[rev-vdW-DF2//r2SCAN+rVV10] monoclinic HfO₂(-111) ALD starting surface with 2.3 terminal hydroxyls and 2.3 bridging hydroxyls (OH) per nm², reaction O-H* + Sb(OEt)3 → O-Sb(OEt)2* + EtOH (first ligand exchange), 1.31 nm² surface cell (remark: r2SCAN+rVV10 missed its lab check on barriers; other bonds change too; the path ends above the lowest product, and the step's own rise may be far lower; the saddle may be that of another motion): energetic span of the reaction path, desorption included (largest rise from any state to a later one) = 1.17 eV
[HSE06-D3(BJ)//r2SCAN+rVV10] 4H-SiC(0001), with one H on each top Si atom, etch step (*C)3Si• + CF3I(g) → (*C)3SiI + CF3(g) (the dangling bond taking I from CF3I), 0.98 nm² cell (remark: this method missed its lab check on barriers; no saddle was found; on the hexagonally stacked one of this polytype's two terraces; semilocal DFT tends to lower or remove radicals' barriers): overall reaction barrier, taken as the greatest climb from any state to a later one on the energy profile including desorption = 0.08 eV
[BEEF-vdW on rescaled rev-vdW-DF2 geometries] outward diffusion of N at the Ru(10-10) surface, the most weakly bound atom of an adsorbed layer of 10.1 N atoms/nm² (7 per cell), with the others left on the surface, from its most stable site 2.15 to 4.3 Å deep to that up to 2.15 Å deep (remark: not checked against measurements; the saddle leads to a state with another adatom moved): ZPE-uncorrected overall barrier = 0.94 eV
[r2SCAN+rVV10] ZnF2(110), ligand transfer F* + SnCl4 → Cl* + SnFCl3, which hands Cl to a top Zn atom (originally bonded to 5 F), 1.65 nm² cell (remark: this method missed its lab check on barriers; a higher saddle may lie on the way; the product has a lower form): effective barrier including desorption, defined as the largest rise from any state to a later state = 2.51 eV